Computed values

Boltzmann equation in r2SCAN predicts that Ga3Al5O12 (space group Cm) (temperature: 300) has a κ_l,avg at T = 300 K (r²SCAN) of 22.6 W/m·K, a smallest principal value of the lattice thermal conductivity tensor at 300 K from the Boltzmann transport equation with r²SCAN of 15.29 W/m·K, a ratio of largest to smallest principal lattice thermal conductivity at 300 K from the phonon Boltzmann equation at the r²SCAN level of 2.20, a mean relative spectral width of the phonon modes at 300 K from Boltzmann transport theory at the r²SCAN level of 0.87 % and a r2SCAN BTE coherent share of κ_lat at 300 K of 2.03 %.